First-principles data

We ran DFT-r2SCAN on Ti6NbIn (Pm-3) and found that its volume is 17.9 Å³/atom. We ran r2SCAN+rVV10 on SrCa8Sb6 (R-3) and found that its electron effective mass is 0.73 m_e.